PBEsol predicts that a lone Al adatom on stepped Pd(111) at the B step (triangular microfacet) (remark: the adatom is metastable, as it's lower once it enters or rearranges the surface; the program warned about an electronic state) has a distance to the closest Pd atom at the foot of the step of 2.37 Å, a net Bader charge at the bottom of the step of 1.50 e and a Hirshfeld local magnetic moment magnitude at the bottom of the step of 0.00 Bohr magnetons. r2SCAN + T-matrix and Boltzmann transport gives Cr on In's site in zinc-blende InP (space group F-43m) (neutral, 3 unpaired electrons, 1e20 defects/cm³) (remark: this method missed its lab check; leaves out scattering by the defect's spin or reorientation; rough, as its electronic state depends on the k-points) a k$_{L}$ (T = 300 K, boundary scattering length 20 nm) of 3.37 W/m-K, a k$_{L}$ (T = 300 K, boundary scattering length 100 nm) of 6.17 W/m-K and a k$_{L}$ (T = 300 K, boundary scattering length 1000 nm) of 8.69 W/m-K. r²SCAN gives an Ge atom dissolved interstitially in amorphous Ta$_{50}$C$_{25}$N$_{25}$ (relaxed from the largest voids, mean over sites) (remark: a learned potential made the glass) a net Bader charge on Ge in the relaxed resting position of -0.57 e, a V$_{Bader}$(Ge) at the energy minimum of 17.0 Å^3, a local magnetic moment of Ge in the relaxed position of 0 Bohr magnetons and an equilibrium distance between Ge and the closest atom of 2.27 Å. HSE06 on r2SCAN geometries gives an O atom (bonded to 3 In; 3.63 Å from the defect) at an O vacancy holding one H (charge +1; as H on metal; the missing O was bonded to 3 In and 1 Ga; nearest metals In at 2.1 Å, Ga at 2.2 Å, In at 2.2 Å, In at 2.5 Å and In at 3.4 Å) in amorphous InGaO_x (In/Ga = 3/1) (remark: such values missed their lab check; a learned potential made the glass) a ¹⁷O quadrupole coupling C_Q (eQV_zz/h) of 4.88 MHz. r²SCAN gives Mg diffusion via vacancies in HfN (space group Fm$\bar{3}$m) (on Hf's site, paired with a vacancy of Hf) a Bader charge on Mg in the most stable configuration of 1.72 e, a μ(Mg) in the lowest-energy state of 0 Bohr magnetons, a defect-induced volume change upon relaxation, lowest-energy state of -5.2 Å^3 and a shortest Mg-N distance in the lowest-energy state of 2.16 Å. TASK on r2SCAN+rVV10 geometries predicts that γ-InSe (R3m) with 3.12 at.% of the Se sublattice occupied by Cl (5.3×10^20 cm^-3) (bulk layered crystal, periodic array of neutral dopants, site beside 3 In (in its layer's upper half, along z), at the undoped r2SCAN+rVV10 lattice, no spin-orbit coupling) (remark: the same calculation in HSE06 missed its lab check) has a computed energy gap change of the dopant-free host with an equal number of excess electrons in a homogeneous neutralizing background of -0.018 eV. r²SCAN gives a periodically ordered alloy containing 1 Bi_N per 8 N lattice sites in AlN (space group P6$_{3}$mc) (wurtzite structure, neutral Al8N7Bi cell of symmetry P3m1, in tension along [0001], other stresses relaxed) a transverse strain along [2$\bar{1}$$\bar{1}$0] at 10% tensile strain of -1.6 %. HSE06 + a hydrogenic model with r2SCAN's band mass gives Na at an interstitial site in ordered Mg$_{0.25}$Zn$_{0.75}$Se (space group P$\bar{4}$3m) (an ordered alloy) (remark: a lower state may be missing; the host's gap may be too narrow; this method missed its lab check) a (0/+1) level relative to the valence band maximum of 2.61 eV and a (0/+1) level's depth below the conduction band minimum of 0.03 eV. r²SCAN gives a Zn atom (bonded to 4 O; 2.09 Å from the defect) at an O vacancy (charge +2; the missing O was bonded to 1 In, 1 Ga and 1 Zn; nearest metals Ga at 1.9 Å, Zn at 2.1 Å, In at 3.0 Å, In at 3.1 Å and In at 3.4 Å) in amorphous In-Ga-Zn-O (In:Ga:Zn = 1:2:1) (remark: such values missed their lab check; a learned potential made the glass; the structure isn't a minimum in HSE06; includes a lasting rearrangement of the glass) a C_Q(⁶⁷Zn) of 33.9 MHz and an asymmetry parameter of the nuclear quadrupole interaction of 0.66. r²SCAN predicts that Cr at the coincidence interface of Cu(111) with cubic (3C) SiC(111) terminated by Si (one solute atom per 0.72 nm², matched at 13:9 surface cells, rotated by 13.9°, SiC strained by -1.4% and -1.4%) (remark: not checked against measurements; an idealized interface, with no sites tried inside the SiC) has a solute segregation energy to the lowest-energy site from a substitutional site in bulk Cu (negative if bound) of -0.51 eV. HSE06 on r2SCAN geometries predicts that an O atom (bonded to 3 In; 2.48 Å from the defect) at interstitial H (charge -1; as H on metal; nearest metals In at 1.8 Å, In at 1.9 Å, In at 2.9 Å, In at 3.0 Å and Ga at 3.7 Å) in amorphous In-Ga oxide (In:Ga = 2:1) (remark: such values missed their lab check; a learned potential made the glass; usually not the lowest form at this charge) has a ¹⁷O quadrupole coupling C_Q (eQV_zz/h) of 5.02 MHz. ωB97M-V//ωB97X-D3(BJ) (ωB97X-V for some structures) predicts that the metathesis reaction WOF$_{4}$ + SiH$_{2}$Cl$_{2}$ → WH(O)F$_{3}$ + SiHCl$_{2}$F in the gas phase (remark: not checked against measurements) has a Δ‡H at 298 K (singlet PES, referenced to separated reactants) of 71.5 kJ/mol. DD-PBE0 gives interstitial H in amorphous In-Sn oxide (In:Sn = 9:1) (153-atom sample no. 1, Fermi level at the conduction band minimum, against ½H2) (remark: a learned potential made the glass; the activation energy is too high, to judge by measurements on In-Ga-Zn oxides) an E$_{f}$ + E$_{m}$ (lowest formation energy, long-range migration barrier), q = +1 of -0.08 eV. r²SCAN gives GeTe (space group R3m) (polar rhombohedral structure, in biaxial tension in (0001), equal strains in the plane, free along its normal) (remark: past the first instability in r2SCAN) a relative volume change at 15% biaxial strain of 6.7 % and a relative volume change at 16% biaxial strain of 6.9 %. r²SCAN gives a complex of Zn replacing Al and Zr replacing Al in corundum (Al$_{2}$O$_{3}$) (in its lowest form at each charge) (remark: the supercell may bias an open shell's anisotropy; not checked against measurements) a gradient of formation energy against tensile biaxial strain, (001) plane, charge -1, p-type limit (E$_{F}$ at VBM) of -562 meV/%, a strain derivative of the defect formation energy for uniaxial stress along [100] (tensile strain positive), charge state -1, E$_{F}$ at the VBM, minimum over defect orientations of -222 meV/% and a maximum strain derivative of the defect formation energy over orientations, uniaxial tension along [100], charge state -1, Fermi level at the VBM of -184 meV/%. r2SCAN+rVV10 gives one He atom in amorphous-phase MgSiO$_{3}$ (at one cell's bottleneck, in a ring of 2 Mg, 3 Si and 5 O atoms, centred 1.75 Å from the nearest atom of the undisturbed glass, closest contact He to O 2.10 Å) (remark: not checked against measurements; a learned potential made the glass) a permeation activation energy E$_{P}$ (maximum along the most favorable pathway through the glass, measured from the free gas) of 1.10 eV, an activation energy for diffusion, from the most stable site to the top of the easiest path through the glass of 1.01 eV and a change in the permeation barrier due to zero-point motion of 0.08 eV.